Computed values

r2SCAN with HSE06 band edges predicts that an O monovacancy in Ga1 La3 O6 (Cmc21, #36) (8b (0.16, 0.01, 0.27)) (remark: further charges may be stable) has a trap level Et − Ev (2+/+) of 3.52 eV, a trap depth Ec − Et (2+/+) of 1.97 eV, a trap level Et − Ev (+/0) of 4.64 eV and a trap depth Ec − Et (+/0) of 0.84 eV. r²SCAN predicts that Sc1 Sn2 (103) (I41/amd, #141) (Sn-terminated, with Sn, Sn and Sc beneath) has a surface energy σ of 0.93 J/m2.